Calculated properties

* tetragonal Bi2O2Te (I4/mmm), +1.6% biaxial strain parallel to (110), zero out-of-plane strain: MACE-MPA-0 (machine-learned potential) elastic strain energy 6.171 meV per atom, average in-plane normal stress (+ tensile, − compressive) 2.847 GPa
* rhombohedral InAl4P4Sb (R3m), +1.5% strain applied along the [11-20] axis: r²SCAN elastic strain energy 1.788 meV per atom, tension-positive uniaxial stress 1.641 GPa
* monoclinic In3Ga2P2Sb3 (C2), -0.8% equibiaxial strain in (010): GGA-PBEsol elastic strain energy 0.913 meV per atom, average in-plane normal stress (+ tensile, − compressive) -0.655 GPa
* Sr2OIBr (Ima2), -0.75% biaxial strain in the (100) plane: vdW-DF-cx elastic strain energy 0.647 meV per atom, average in-plane normal stress (+ tensile, − compressive) -0.492 GPa
* orthorhombic SnSi3 (Pmmn), -0.75% equibiaxial strain in (010): OFR2 elastic strain energy 1.615 meV per atom, average in-plane normal stress (+ tensile, − compressive) -1.284 GPa
* monoclinic Mg2Ge2PBi3 (C2), [001]–[010] shear strain: +6.75%: r2SCAN+rVV10 elastic strain energy 7.841 meV per atom, shear stress component 1.267 GPa
* Cd4ZnSTe4 (R3m), -1.5% biaxial strain in the (11-20) plane: PET-MAD-S 1.6 (machine-learned potential) elastic strain energy 3.311 meV per atom, average in-plane normal stress (+ tensile, − compressive) -1.083 GPa
* monoclinic BiRhI6 (C2), uniaxially strained by -2.25% along [100], zero transverse strain: rVV10 elastic strain energy 1.756 meV per atom, tension-positive uniaxial stress -0.664 GPa
* tetragonal AgCuHgSnS4 (I-4), +1.5% biaxial strain parallel to (100), zero out-of-plane strain: r²SCAN elastic strain energy 4.138 meV per atom, average in-plane normal stress (+ tensile, − compressive) 1.866 GPa
* tetragonal FeNi3Al4 (P4/mmm), +2.4% biaxial strain parallel to (100), zero out-of-plane strain: EAM (force field) elastic strain energy 6.804 meV per atom, average in-plane normal stress (+ tensile, − compressive) 2.956 GPa
* trigonal Mg2Cd4S3Se3 (P3m1), +1% equibiaxial strain in (0001): GGA-PBEsol elastic strain energy 1.350 meV per atom, average in-plane normal stress (+ tensile, − compressive) 0.837 GPa
* rhombohedral Cd3ZnSTe3 (R3m), -1.5% equibiaxial strain in (11-20): r²SCAN elastic strain energy 3.385 meV per atom, average in-plane normal stress (+ tensile, − compressive) -1.172 GPa
* hexagonal YPdP (P63/mmc), +3% equibiaxial strain in (0001): PET-OMat-S (machine-learned potential) elastic strain energy 25.83 meV per atom, average in-plane normal stress (+ tensile, − compressive) 7.071 GPa
* MgAgAs-type TiPtGe, +1% strain applied along the [111] axis: r²SCAN elastic strain energy 1.170 meV per atom, tension-positive uniaxial stress 2.236 GPa
* IO2F (Cc), +3% biaxial strain in the (010) plane, other dimensions held: rVV10 elastic strain energy 4.568 meV per atom, average in-plane normal stress (+ tensile, − compressive) 1.368 GPa
* cubic SnGe5N8 (F-43m), +1.6% equibiaxial strain in (001): r2SCAN+SOC elastic strain energy 5.611 meV per atom, average in-plane normal stress (+ tensile, − compressive) 5.243 GPa